At the hybrid DFT (HSE06) level, CrInCs2I3Cl3 (Fmm2, no. 42) (remark: doubtful: the cell and its end members may not have kept one structure) shows an excess enthalpy over a mechanical mixture of Fm-3m Cs2InCrCl6 and Fm-3m Cs2InCrI6 of 17.20 meV atom⁻¹.